First-principles data

Within LAK on r2SCAN geometries, an O atom (bonded to 2 In, 1 Ga and 1 Zn; 3.55 Å from the defect) at interstitial H (charge -1; as H on metal; nearest metals Ga at 1.6 Å, Zn at 1.8 Å, Ga at 2.9 Å, In at 3.0 Å and Ga at 3.2 Å) in glassy InGaZnO$_{4}$ (remark: such values missed their lab check; a learned potential made the glass; usually not the lowest form at this charge) is found to have a quadrupole coupling C_Q of ¹⁷O of -4.01 MHz.
Within LAK on r2SCAN geometries, an O atom (bonded to 4 In at 2.12 to 2.47 Å) in glassy In$_{2}$O$_{3}$ (no defects, quench #3) (remark: such values missed their lab check; a learned potential made the glass) is found to have a quadrupole coupling C_Q of ¹⁷O of -2.27 MHz.
An O atom (bonded to 2 In and 2 Zn at 1.98 to 2.52 Å) in amorphous InZnO_x (In/Zn = 1/2) (no defects, quench #1) was studied in LAK on r2SCAN geometries (remark: such values missed their lab check; a learned potential made the glass), where its quadrupole coupling C_Q of ¹⁷O equals 2.69 MHz.
Within DFT (r2SCAN), an O atom (bonded to 3 In and 1 Zn; 2.47 Å from the defect) at an O vacancy (charge +2; the missing O was bonded to 4 In; nearest metals In at 2.3 Å, In at 2.3 Å, In at 2.5 Å, In at 2.6 Å and Ga at 3.7 Å) in amorphous oxide with a metal composition of In:Ga:Zn = 4:1:1 (remark: such values missed their lab check; a learned potential made the glass) is found to have a quadrupole coupling C_Q of ¹⁷O of -2.27 MHz and a field-gradient asymmetry η of 0.77.